Simulation summary

## Na₅LiAl₂F₁₂(112̄3) slab (space group R3, no. 146)
r²SCAN results
remark: perhaps lowered by a distortion
surface energy per unit area: 0.63 J/m²

## LiBeP (space group R3m), (11-23) surface
r2SCAN+rVV10 results
surface energy per unit area: 0.99 J/m²

## HZO(100) slab (space group Cmmm, no. 65)
r²SCAN results
surface energy per unit area: 1.19 J/m²

## CaMn₄O₅(312) slab (space group I4̄, no. 82)
r2SCAN+U results
surface energy per unit area: 1.07 J/m²

## OsIr₃Al₄(011̄8) slab (space group R3̄m, no. 166)
r²SCAN results
surface energy per unit area: 2.52 J/m²

## Li₃Hg₅Bi(101̄0) slab (space group P6̄2m, no. 189)
PBEsol results
surface energy per unit area: 0.49 J/m²

## clausthalite (lead selenide), (311) surface plane
r2SCAN+rVV10 results
surface energy per unit area: 0.48 J/m²

## Pb₄Bi₃(101̄0) slab (space group P6₃/m, no. 176)
r2SCAN+rVV10 results
remark: perhaps lowered by a distortion
surface energy per unit area: 0.43 J/m²